Li2AgAsS4 (I-42m), (100) surface, 13.9 Å film by DFT (PBEsol) -> ionization potential (IP) 5.7 eV
HgZn$_{3}$S$_{3}$Se(11$\bar{2}$0) surface (R3m, #160), 7.8 Å thick by r2SCAN meta-GGA -> ionization potential (IP) 6.1 eV
scandium vanadium oxide ScVO$_{4}$ (P2/c, #13), (010) face, 15.6 Å thick by r2SCAN+rVV10 -> ionization potential (IP) 7.9 eV
tetragonal YNbO$_{4}$(001) surface (I4$_{1}$/a, #88), 10.9 Å thick by r2SCAN meta-GGA -> ionization potential (IP) 7.6 eV
Pd$_{2}$SeS$_{3}$ (Pc, #7), two-dimensional crystal, thickness of 2 layers by r2SCAN meta-GGA -> ionization potential (IP) 5.2 eV
calcium nickel oxide Ca$_{2}$Ni$_{3}$O$_{8}$ (C2/m, #12), (110) face, 15.0 Å thick by HSEsol -> ionization potential (IP) 6.5 eV
lutetium scandium oxide LuScO$_{3}$ (P6$_{3}$/mmc, #194), (11$\bar{2}$0) face, 7.0 Å thick by DFT (PBEsol) -> ionization potential (IP) 4.9 eV
gallium aluminum selenide GaAlSe$_{3}$, two-dimensional crystal by rev-vdW-DF2 -> ionization potential (IP) 6.3 eV
USbAsO$_{6}$ (Cm, #8), two-dimensional crystal, layer count 1 by r2SCAN+D3(BJ) (remark: doubtful) -> ionization potential (IP) 6.6 eV
CaBiO$_{2}$Cl(010) surface (P2$_{1}$/m, #11), 8.2 Å thick by DFT (PBEsol) -> ionization potential (IP) 5.8 eV
BaCuBi (I41md), (110) surface, 10.0 Å film by DFT (PBEsol) -> ionization potential (IP) 3.5 eV
AgZnAsO$_{4}$(100) surface (I$\bar{4}$, #82), 12.4 Å thick by TASK -> ionization potential (IP) 6.7 eV
thallium lead selenide Tl$_{2}$Pb$_{2}$Se$_{3}$ (C2/m, #12), (110) face, 8.2 Å thick by r2SCAN+SOC -> ionization potential (IP) 4.8 eV
HfZrS$_{2}$Se$_{2}$, two-dimensional crystal by HSE06 hybrid DFT -> ionization potential (IP) 6.5 eV
calcium tin oxide CaSn$_{2}$O$_{3}$ (Pnma, #62), two-dimensional crystal, thickness of 2 layers by HSE06+D3 -> ionization potential (IP) 5.3 eV
InSbSe3, neutral Se vacancy (next to 1 In and 2 Sb) in a sheet, 20-atom cell by DFT-LDA -> ionization potential (IP) 5.1 eV
Pd$_{2}$GeO$_{6}$, two-dimensional crystal by rMGGAC -> ionization potential (IP) 8.5 eV
CsScGeBr6 (P312), (11-20) surface, 14.0 Å film by HSE06 hybrid DFT -> ionization potential (IP) 7.0 eV
cobalt tin fluoride CoSnF$_{6}$ (R$\bar{3}$, #148), (10$\bar{1}$0) face, 7.6 Å thick by HSE12 -> ionization potential (IP) 8.8 eV
InAsF$_{6}$(11$\bar{2}$0) surface (R$\bar{3}$, #148), 15.2 Å thick by DFT (PBEsol) -> ionization potential (IP) 7.8 eV
lead tin selenide Pb$_{3}$SnSe$_{4}$ (P4/mmm, #123), (110) face, 15.1 Å thick by SCAN+rVV10 -> ionization potential (IP) 4.3 eV
silver zinc gallium sulfide AgZnGaS$_{3}$ (Cm, #8), (010) face, 5.7 Å thick by HSE06 hybrid DFT -> ionization potential (IP) 6.6 eV
wolframite-type MgWO$_{4}$(001) surface (P2/c, #13), 4.9 Å thick by LAK -> ionization potential (IP) 8.2 eV
magnesium niobium oxide Mg$_{2}$Nb$_{2}$O$_{7}$ (C2/m, #12), (010) face, 13.1 Å thick by N12-SX -> ionization potential (IP) 8.1 eV
Ba2GeO2Te2 (P21/m), (010) surface, 15.9 Å film by DFT (PBEsol) -> ionization potential (IP) 4.8 eV
sodium strontium arsenide NaSrAs (F$\bar{4}$3m, #216), (110) face, 7.6 Å thick by DFT (PBEsol) -> ionization potential (IP) 3.6 eV
RbK5As2(11-20) surface (P3m1, no. 156), 14.4-Å-thick slab by mBEEF -> ionization potential (IP) 2.4 eV
Cd$_{2}$Hg$_{3}$STe$_{4}$(010) surface (Cm, #8), 4.5 Å thick by DFT (PBEsol) -> ionization potential (IP) 5.3 eV
SiSn(10$\bar{1}$0) surface (P$\bar{3}$m1, #164), hydrogen-terminated film, 3.7 Å thick by HSE06 hybrid DFT -> ionization potential (IP) 5.3 eV
magnesium cadmium mercury telluride MgCd$_{2}$Hg$_{2}$Te$_{5}$ (Imm2, #44), (100) face, 9.2 Å thick by DFT-LDA -> ionization potential (IP) 5.4 eV
half-Heusler ZrIrAs(110) surface (F$\bar{4}$3m, #216), 4.3 Å thick by HSE06 hybrid DFT -> ionization potential (IP) 3.8 eV
ZrS$_{2}$I$_{2}$, substitutional Br on the I site ($\mathrm{Br_{I}}$) in a sheet, site fraction 1/12 by r2SCAN+D3(BJ) -> ionization potential (IP) 6.4 eV